Computed values

compound; symmetry; functional; C13 [GPa]; C33 [GPa]; C44 [GPa]; VRH Poisson's ratio; longitudinal wave velocity of the polycrystalline aggregate [km s⁻¹]; transverse wave speed c_T in a polycrystalline solid [km s⁻¹]
ordered Mg0.5Cd0.5GeP2; I-4; GGA-PBEsol; 57.45; 89.79; 45.94; 0.296; 5.498; 2.958